{"formula": "cubic CdF2", "case": "(111) surface, thickness t = 15.8 Å", "xc": "DFT (PBEsol)", "remark": "doubtful: it includes the strain energy of another functional's geometry", "γ_surf [J/m2]": 0.45}
{"formula": "ordered Mg0.8Zn0.2O", "sg": "C2/m, No. 12", "case": "(100) surface, thickness t = 12.9 Å", "xc": "MACE-MPA-0 (machine-learned potential)", "γ_surf [J/m2]": 2.56}
{"formula": "Hf2 S1", "sg": "P63/mmc, No. 194", "case": "(10-10) surface, thickness t = 11.7 Å", "xc": "DFT (PBE)", "γ_surf [J/m2]": 2.04}
{"formula": "LaIrP", "sg": "I41md", "case": "(110) surface, 7.3 Å film", "xc": "DFT (r2SCAN)", "remark": "doubtful: it includes the strain energy of another functional's geometry", "γ_surf [J/m2]": 1.15}
{"formula": "CdInAlO4", "sg": "R3m", "case": "(11-20) surface, 6.7 Å film", "xc": "DFT (PBE)", "γ_surf [J/m2]": 0.74}
{"formula": "AgO4I", "sg": "I41/a", "case": "(001) surface, 8.8 Å film", "xc": "DFT (r2SCAN)", "γ_surf [J/m2]": 0.28}
{"formula": "As1 Mn1 W1", "sg": "P4/nmm, No. 129", "case": "(100) surface, thickness t = 7.5 Å", "xc": "MACE-MPA-0 (machine-learned potential)", "γ_surf [J/m2]": 1.29}
{"formula": "Mg1 Pb2", "sg": "P-6m2, No. 187", "case": "(11-20) surface, thickness t = 5.2 Å", "xc": "DFT (PBEsol)", "γ_surf [J/m2]": 0.44}
{"formula": "corundum-type Ti2O3", "case": "(0001) surface, thickness t = 4.7 Å", "xc": "CHGNet 0.3.0 (machine-learned potential)", "γ_surf [J/m2]": 0.81}
{"formula": "Co1 Fe3", "sg": "P4/mmm, No. 123", "case": "(110) surface, thickness t = 4.0 Å", "xc": "MEAM (force field)", "γ_surf [J/m2]": 2.23}
{"formula": "Rh1 Si3 Th1", "sg": "I4mm, No. 107", "case": "(100) surface, thickness t = 8.5 Å", "xc": "DFT (LDA)", "remark": "doubtful: it includes the strain energy of another functional's geometry", "γ_surf [J/m2]": 1.54}
{"formula": "B2NP", "sg": "R3m", "case": "(11-20) surface, 7.3 Å film", "xc": "DFT (PBEsol)", "remark": "doubtful: it includes the strain energy of another functional's geometry", "γ_surf [J/m2]": 0.74}
{"formula": "Co2 Ni1 Si2 V1", "sg": "P21/m, No. 11", "case": "(010) surface, thickness t = 5.3 Å", "xc": "MACE-MPA-0 (machine-learned potential)", "γ_surf [J/m2]": 2.35}
{"formula": "β-Si3N4", "sg": "P63/m, No. 176", "case": "(0001) surface, thickness t = 7.3 Å", "xc": "DFT (PBEsol)", "γ_surf [J/m2]": 3.01, "lab value": "Si3N4 (phase not stated): mean surface energy 1.8 J/m² (clean powder)"}
{"formula": "In2PAs", "sg": "P213", "case": "(001) surface, 7.4 Å film", "xc": "DFT (r2SCAN)", "remark": "doubtful: the cells may differ in a second way, such as a distortion that only some of them made, so their differences needn't come from the stated change", "γ_surf [J/m2]": 0.31}
{"formula": "Heusler VCo2Sn", "case": "(110) surface, thickness t = 4.2 Å", "xc": "DFT (r2SCAN)", "remark": "doubtful: it includes the strain energy of another functional's geometry", "γ_surf [J/m2]": 1.62}
{"formula": "9R-ZnS", "sg": "R3m, No. 160", "case": "(11-20) surface, thickness t = 7.7 Å", "xc": "PET-OMat-S (machine-learned potential)", "γ_surf [J/m2]": 0.38}
{"formula": "β-Sn3N4", "sg": "P63/m, No. 176", "case": "(0001) surface, thickness t = 8.6 Å", "xc": "MACE-MPA-0+D3(BJ) (machine-learned potential)", "γ_surf [J/m2]": 1.52}
{"formula": "gray antimony (Sb)", "case": "(10-11) surface, thickness t = 14.4 Å", "xc": "DFT (PBE)", "γ_surf [J/m2]": 0.30}
{"formula": "hexagonal Laves phase CaMg2", "case": "(10-10) surface, thickness t = 10.8 Å", "xc": "DFT (PBEsol)", "γ_surf [J/m2]": 0.71}
{"formula": "wurtzite ZnO", "case": "(10-10) surface, thickness t = 8.5 Å", "xc": "PET-OMAD-S (machine-learned potential)", "γ_surf [J/m2]": 0.98}
{"formula": "ordered PbS0.5Se0.5", "sg": "P3m1, No. 156", "case": "(11-20) surface, thickness t = 4.2 Å", "xc": "PET-MAD-S 1.6 (machine-learned potential)", "γ_surf [J/m2]": 0.22}
{"formula": "C54-TiSi2", "case": "(001) surface, thickness t = 10.7 Å", "xc": "DFT (PBE)", "γ_surf [J/m2]": 1.90}
{"formula": "Ni1 W1", "sg": "P4/mmm, No. 123", "case": "(110) surface, thickness t = 5.6 Å", "xc": "PET-OMat-S (machine-learned potential)", "γ_surf [J/m2]": 2.83}